Mo/o-Hf<sub>0.5</sub>Zr<sub>0.5</sub>O<sub>2</sub>/Mo stack in short circuit ((001)-oriented Pca2_1 film, (110)-oriented metal), MFM stack with abrupt interfaces, single-domain ordered-alloy FE of 10 cation layers, BCC molybdenum strained to the FE lattice, P counted from nonpolar cubic fluorite; r²SCAN+rVV10 (remark: this method missed its lab check; includes any change in the interface's bonding); change in the interfacial barrier E<sub>C</sub> − E<sub>F</sub> on ferroelectric switching (P away from minus toward the electrode) 0.19 eV; electron barrier change ΔΦ<sub>n</sub> upon switching, scaled to the thick-film limit (polarization away from the electrode minus toward it) 0.20 eV; effective interfacial screening length 0.016 angstrom
P42/nmc tetragonal HfO<sub>2</sub>:(La,F), La on 3.12% of cation sites, F on 1.56% of anion sites, no applied stress, one SQS realization with cell contents Hf<sub>31</sub>LaO<sub>63</sub>F; HSE06 on r²SCAN+rVV10 geometries (remark: not checked against measurements); ΔE<sub>HOMO</sub> relative to the polar Pca2_1 phase, aligned at the anions -0.11 eV; anion-aligned conduction band edge, with the polar Pca21 phase's conduction band edge as zero 0.05 eV
one Sc atom on free-standing monolayer h-BN with a four-atom hole (one B and its three neighbours); RPBE on r²SCAN+rVV10 geometries (remark: the same calculation in r2SCAN+rVV10 missed its lab check); E<sub>bind</sub> at the most favourable binding site, free-atom reference, positive when bound 2.27 eV; lowest-energy-site energy with respect to an adatom on the pristine monolayer -2.34 eV
ion-pair production in the gas phase (e + NbFCl<sub>2</sub> → NbFCl⁺ + Cl⁻ + e); PBE0-D3(BJ)//ωB97X-D3(BJ) (remark: not checked against measurements); thermochemical threshold E<sub>th</sub>(0 K) 8.97 eV
oxidation of the Si–Ge bond in the SiGe cluster model Si(GeH<sub>3</sub>)(OH)<sub>2</sub>-GeH<sub>3</sub> by Cl<sub>2</sub> in aqueous solution, etchant conc. 1 M, single-step oxidation, 3 added explicit H₂O; ωB97M-V/C-PCM//B3LYP-D4 (remark: this method missed its lab check; the change with temperature is unreliable; ωB97M-V's barriers for Ge and SiGe are far above those from measured etch rates); log10 of the per-bond transition state theory rate in s⁻¹ at 80 °C in 1 M etchant -1.5
gaseous CoI2, name: cobalt diiodide; binary-encounter-Bethe (BEB) theory on Hartree-Fock orbitals with an ωB97M-V threshold (remark: not checked against measurements; Hartree-Fock's electronic state may differ from DFT's); σ<sub>max</sub> (total electron-impact ionization) 13.1 Å²; electron kinetic energy at the ionisation cross-section peak (E<sub>peak</sub>) 56 eV
interstitial O<sub>2</sub> molecule in amorphous In-Ga-Zn oxide (In:Ga:Zn = 1:2:1), site beside a cavity, triplet O<sub>2</sub> when q = 0, metal-bonded through only one O, O–Zn bond length 2.46 Å; DFT-r2SCAN (remark: a learned potential made the glass; not checked against measurements, and a related check on crystals missed; one site in one model); U_eff -0.11 eV
cluster of 6 Mo atoms on bare CoSi<sub>2</sub>(111) ending in Si-Co-Si, not reacted with the substrate; r²SCAN+rVV10 (remark: this method missed its lab check; a larger cell may hold a lower, longer shape; the flat form isn't level); energy of the heaped or upright form less the flat-lying form 0.08 eV